Simulation summary

Fe3N4 (Fd-3m) / RPBE / magnetic moment per atom: 0.44 Bohr magnetons per atom
PbCd<sub>4</sub>SeTe<sub>4</sub> (No. 160) / MACE-MPA-0 (machine-learned potential) (remark: without LO-TO splitting) / ω<sub>max</sub>(Γ): 157 1/cm
InGaSb<sub>2</sub> (No. 156) / DFT-PBE / E<sub>form</sub>: -0.13 eV per atom
Al<sub>3</sub>PAs<sub>2</sub> (No. 156) / PET-MAD-S 1.6 (machine-learned potential) / volume per atom: 22.1 Å^3/atom
Co<sub>3</sub>CdN (No. 221) / DFT-r2SCAN / E<sub>form</sub>: 0.03 eV per atom
AlGa2N3 (Cc), -1.5% uniaxial strain along [100] / DFT-PBE / harmonic mean of the directional hole effective masses: 0.515 mₑ / E<sub>strain</sub>: 2.144 meV atom⁻¹ / longitudinal stress in uniaxial tension (+) or compression (−): -4.013 GPa
Pb<sub>6</sub>S<sub>3</sub>Se<sub>2</sub>Te (No. 123), pressure: 2 GPa / TPSS / volume per atom: 28.1 Å^3/atom
TaTi<sub>3</sub>Si<sub>2</sub>Ge<sub>2</sub> (No. 47), +3% [010] uniaxial strain / DFT-PBE / density of states within about 0.2 eV of the Fermi energy: 0.627 states/eV per atom / E<sub>strain</sub>: 5.150 meV atom⁻¹ / longitudinal stress in uniaxial tension (+) or compression (−): 3.671 GPa
KBaAu2Al2 (Cm) / DFT-PBE / volumetric mass density: 6.425 g/cm³ / average distance from each atom to its closest neighbor: 2.839 Å / unit cell dimension a: 11.14 Å / b-axis lattice constant: 5.079 Å / lattice constant c: 7.819 Å / conventional-cell β: 133.2 deg
Fe<sub>2</sub>PtPd (No. 47) / PET-OMat-S (machine-learned potential) / compression modulus: 161 GPa
In<sub>7</sub>P<sub>5</sub>As<sub>2</sub> (No. 160) / DFT-PBEsol / E<sub>form</sub>: -0.20 eV per atom
GeSc2Te4 (I-4m2) / DFT-PBE / theoretical electronic band gap: 0.24 eV
TaNbC<sub>2</sub> (No. 123) / PET-OMat-S (machine-learned potential) / C44: 130.0 GPa / Poisson's ratio (Voigt–Reuss–Hill average): 0.266 / longitudinal wave speed c<sub>L</sub> in a polycrystal: 6.919 km/s / polycrystalline shear wave velocity: 3.908 km/s / Debye temperature Θ<sub>D</sub> from the average sound velocity: 576.3 K
Sn5C (P3m1) / DFT (LDA) / volume per atom: 27.1 Å^3/atom
2H delafossite silver cobaltite, ε<sub>biax</sub> = +2.25% in the (0001) plane / DFT-PBEsol / lattice strain Δd/d<sub>0</sub> of the (0001) planes: -1.384 %
orthorhombic tridymite (silicon(IV) oxide) (No. 20), ε<sub>biax</sub> = +2.4% in the (001) plane / DFT-PBE / E<sub>strain</sub>: 2.863 meV atom⁻¹ / avg. in-plane stress (+ = tension): 1.558 GPa
Sr<sub>2</sub>HfTiO<sub>6</sub> (No. 38), +3% biaxial strain parallel to (001), zero out-of-plane strain / DFT-r2SCAN / E<sub>strain</sub>: 26.88 meV atom⁻¹ / avg. in-plane stress (+ = tension): 10.16 GPa
Si2GeSn (Cm) / DFT-PBEsol / density of states within about 0.4 eV of the Fermi energy: 0.096 states/eV per atom
Hg2Zn3S3Se2 (R3m) / PBE+D3 (remark: doubtful: it includes the strain energy of another functional's geometry) / E<sub>form</sub>: -0.51 eV per atom
CdZn<sub>3</sub>SSe<sub>3</sub> (No. 160) / DFT-r2SCAN / electron band mass: 0.13 mₑ
trimagnesium diantimonide (No. 224) / HSE06@PBE / theoretical electronic band gap: 0.93 eV; vs expt.: Mg3Sb2 (P-3m1): band gap = 0.82 eV (0 K)
Li6MgF8 (Fm-3m), -2% biaxial strain in the (110) plane / DFT-PBEsol / volumetric mass density: 2.741 g/cm³ / average distance from each atom to its closest neighbor: 1.968 Å / distance from fluorine to the closest atom in its first coordination shell: 1.930 Å / maximum distance from F to its first-shell neighbors: 2.051 Å / lattice strain Δd/d<sub>0</sub> of the (110) planes: 1.102 %
TaMoC<sub>2</sub> (No. 123) / DFT-r2SCAN / C13: 145.7 GPa / C33: 683.2 GPa / C44: 171.8 GPa / Poisson's ratio (Voigt–Reuss–Hill average): 0.246 / longitudinal wave speed c<sub>L</sub> in a polycrystal: 7.300 km/s / polycrystalline shear wave velocity: 4.235 km/s
MgZnO<sub>2</sub> (No. 12), under uniaxial strain of -3.6% in the [100] direction, other dimensions fixed / PBE+D3 (remark: doubtful) / harmonic mean of the directional hole effective masses: 0.925 mₑ
TaW<sub>2</sub>MoN<sub>4</sub> (No. 164), ε<sub>biax</sub> = -1.6% in the (0001) plane / MACE-MPA-0 (machine-learned potential) / E<sub>strain</sub>: 14.84 meV atom⁻¹ / avg. in-plane stress (+ = tension): -15.23 GPa
GeSi<sub>2</sub>O<sub>6</sub> (No. 5), +0.8% [001] uniaxial strain / DFT-PBE / theoretical direct band gap: 4.733 eV
ZrTiNbN3 (I4mm), +0.5% biaxial strain in the (001) plane / DFT-PBE / unit cell dimension a: 3.152 Å / lattice constant c: 13.31 Å / volumetric mass density: 6.882 g/cm³ / average distance from each atom to its closest neighbor: 2.147 Å / distance from niobium to the closest atom in its first coordination shell: 2.132 Å / maximum distance from Nb to its first-shell neighbors: 2.350 Å
TaSnO<sub>4</sub> (No. 65), pressure: 3 GPa / DFT-PBEsol / density of states within about 0.2 eV of the Fermi energy: 0.250 states/eV per atom
HfNbSn<sub>2</sub>S<sub>8</sub> (No. 8) / vdW-DF-cx / density of states within about 0.4 eV of the Fermi energy: 0.226 states/eV per atom
rock-salt LiCl (Fm-3m) / HSE06@PBE / theoretical direct band gap: 7.880 eV; vs expt.: band gap = 9.5 eV (NaCl structure, approximate value)
Mg<sub>2</sub>AsCl (No. 160), ε<sub>biax</sub> = +1.5% in the (0001) plane / PBE+D3 / E<sub>strain</sub>: 3.043 meV atom⁻¹ / avg. in-plane stress (+ = tension): 1.082 GPa
Tl<sub>2</sub>FeCrF<sub>7</sub> (No. 74) / DFT-r2SCAN / magnetic moment per atom: 0.65 Bohr magnetons per atom